{"formula": "monoclinic HfO2", "sg": "P2_1/c, monoclinic", "case": "Zr–Cu complex (Zr_Hf–Cu_i), charge 0, spin 1/2, about C1 symmetry, nucleus: Cu with 3 O at 1.95 to 2.19 Å, 1 Zr at 2.55 Å and 3 Hf at 2.63 to 2.74 Å, part of the defect, 2.55 Å from the atom with the most spin", "xc": "r2SCAN on HSE06 geometries", "remark": "transition-metal guests' couplings missed their lab check; this charge is never the stable one", "isotropic ⁶³Cu hyperfine coupling a [MHz]": 1946, "axial ⁶³Cu hyperfine coupling b (A∥ = a + 2b) [MHz]": 41.3}